B3LYP-D4/C-PCM with no outer waters run on [Zr(C6H4NO2)(OH)(H2O)5]2+ in water, dodecahedral, singlet, ligand bound by 1 carboxyl O and 1 ring N; ligand, in any protonation state: picolinate finished: Zr–O_carboxyl bond distance = 2.111 Å, bond distance between the zirconium centre and the N donor in the ligand ring = 2.422 Å, bond length R(Zr–OH) = 1.979 Å, distance from Zr to the nearest coordinated water oxygen = 2.281 Å, greatest zirconium–oxygen bond length to an aqua ligand = 2.357 Å
PBEsol ΔSCF on r²SCAN+rVV10 geometries run on silanol-terminated SiO2 (α-cristobalite, (101) face) with 4.9 single ≡Si–OH sites per nm², C atom (in C10H10O3Sc; bonded to H and 2 C; C-C 1.35 to 1.49 Å) of the adsorbed product of the step O-Sc(C5H5)2* + O3 → O-Sc(C5H5)(C5H5O3)* (earlier: ScCp3 binds at O-H and loses Cp as CpH), surface coverage 0.61 nm⁻² (remark: not checked against measurements; the product may have lower forms) finished: core-level C 1s binding-energy shift (relative to C bonded to H, 2 C and Sc in gaseous ScCp3) = -0.55 eV
HISS run on oxygen-vacancy–fluorine complex near the interface of a-Al2O3-capped β-Ga2O3(-201), 1.4 Å from interface 1 on the amorphous Al2O3 side (remark: one site in one model; shallow levels aren't counted) finished: stable charge across the gap of β-Ga2O3 = 1 e
optB86b-vdW run on parallel bilayer MoS2 on the sliding pathway with initial state AbA BcB and final state AbA CaC, under +2% biaxial strain, stacking listed bottom to top, anions in uppercase (remark: not checked against measurements) finished: interlayer shear strength = 507 MPa